Computed values

r²SCAN+D3(BJ) gives Y2TeH4 in R-3m (remark: doubtful) an electron effective mass of 1.14 m_e.
DFT-PBEsol gives HgTlGaSnBr4 in Cm an electron effective mass of 0.30 m_e.
rMGGAC predicts that AgAu2PS4 in I-42m has an electron effective mass of 0.19 m_e.
TASK predicts that MgSc2SeS2Te in P1 has an electron effective mass of 1.50 m_e.
DFT-PBEsol gives NbRuAs in F-43m (remark: doubtful: the gap is so narrow that the bands may be inverted) an electron effective mass of 0.28 m_e.
r²SCAN+rVV10 gives CaZn2PBr3 in Pm an electron effective mass of 0.22 m_e.
DFT (r2SCAN) predicts that NaBeAs in P-6m2 (remark: doubtful) has an electron effective mass of 0.39 m_e.
DFT (LDA) predicts that KRbH2I4 in I422 has an electron effective mass of 0.82 m_e.
WC gives CdZnSi2As4 in I-4 an electron effective mass of 0.06 m_e.
DFT (r2SCAN) predicts that TiTeHI in R3m has an electron effective mass of 0.85 m_e.
DFT-PBEsol predicts that CsKPdGe2 in P-6m2 has an electron effective mass of 0.31 m_e.
MS0 predicts that In2PbF4 in I4/mmm has an electron effective mass of 0.32 m_e.